{"formula": "ordered InSe0.5S0.5", "case": "isolated sheet, uniaxial strain of +4% in the sheet plane, transverse to the shortest primitive vector", "xc": "PBEsol", "strain energy Es [meV/atom]": 8.433, "uniaxial stress (tension positive) [N/m]": 2.015}
{"formula": "Co3Ag", "sg": "Pmmm", "case": "+1.5% biaxial strain in the (001) plane", "xc": "PBEsol", "remark": "doubtful", "strain energy Es [meV/atom]": 4.616}
{"formula": "ZnHgSeTe", "sg": "R3m", "case": "-4.5% biaxial strain in the (10-10) plane", "xc": "PET-MAD-S 1.6 (machine-learned potential)", "strain energy Es [meV/atom]": 28.14, "⟨σ∥⟩ (tension positive) [GPa]": -3.431}
{"formula": "SnSi4C5", "sg": "R3m", "case": "-0.8% uniaxial strain along [1-100]", "xc": "PBEsol", "strain energy Es [meV/atom]": 0.910, "σ_uniaxial (tensile > 0) [GPa]": -3.123}
{"formula": "C2 N3 Ti3 V2", "sg": "R3m", "case": "applied [0001]–[1-100] shear of +3.6%", "xc": "PET-OMat-S (machine-learned potential)", "strain energy Es [meV/atom]": 6.402, "tangential stress [GPa]": 6.172}
{"formula": "Cd2 Pb3 Se5", "sg": "C2/m", "case": "under biaxial strain of -1% in the (001) plane", "xc": "r2SCAN", "strain energy Es [meV/atom]": 2.007, "⟨σ∥⟩ (tension positive) [GPa]": -1.101}
{"formula": "TiCoNi2Al2", "sg": "P3m1", "case": "+3% biaxial strain in the (0001) plane, other dimensions held", "xc": "MACE-MPA-0 (machine-learned potential)", "strain energy Es [meV/atom]": 26.00, "⟨σ∥⟩ (tension positive) [GPa]": 10.36}
{"formula": "C1 N1 Ti2", "sg": "Pmm2", "case": "under biaxial strain of +1.2% in the (100) plane", "xc": "GFN1-xTB (tight binding)", "strain energy Es [meV/atom]": 4.299, "⟨σ∥⟩ (tension positive) [GPa]": 5.387}
{"formula": "ordered AgAlSe0.5S1.5", "sg": "C2", "case": "under biaxial strain of +1.5% in the (001) plane", "xc": "MACE-MPA-0 (machine-learned potential)", "strain energy Es [meV/atom]": 2.044, "⟨σ∥⟩ (tension positive) [GPa]": 0.969}
{"formula": "rutile stannic oxide", "case": "-3% [001] uniaxial strain, lateral dimensions fixed", "xc": "PBEsol", "remark": "doubtful", "strain energy Es [meV/atom]": 15.29}
{"formula": "vanadium dioxide(B)", "case": "applied [010]–[100] shear of +6.75%", "xc": "MACE-MPA-0 (machine-learned potential)", "strain energy Es [meV/atom]": 6.432, "tangential stress [GPa]": 2.601}
{"formula": "Be2 C1 Ca1 S1", "sg": "P3m1", "case": "under biaxial strain of +1.2% in the (0001) plane", "xc": "SevenNet-l3i5 (machine-learned potential)", "strain energy Es [meV/atom]": 2.553, "⟨σ∥⟩ (tension positive) [GPa]": 2.545}
{"formula": "molybdenum disulphide", "case": "isolated sheet, both in-plane lattice constants changed by +1%", "xc": "non-SCC DFTB+LJ (tight binding)", "strain energy Es [meV/atom]": 5.718, "average in-plane stress σ2D (+ tensile, − compressive) [N/m]": 2.829}
{"formula": "Hf1 O5 W1", "sg": "Pmn21", "case": "-1.5% strain applied along the [100] axis", "xc": "SevenNet-0+D3(BJ) (machine-learned potential)", "strain energy Es [meV/atom]": 2.438, "σ_uniaxial (tensile > 0) [GPa]": -3.601}
{"formula": "monoclinic strontium zinc tungstate", "case": "+1.5% strain applied along the [010] axis", "xc": "PBEsol", "strain energy Es [meV/atom]": 1.188, "σ_uniaxial (tensile > 0) [GPa]": 2.155}
{"formula": "ordered Sn0.125Si0.375Ge0.5", "sg": "Cm", "case": "under biaxial strain of +0.8% in the (001) plane", "xc": "r2SCAN", "strain energy Es [meV/atom]": 1.634, "⟨σ∥⟩ (tension positive) [GPa]": 1.408}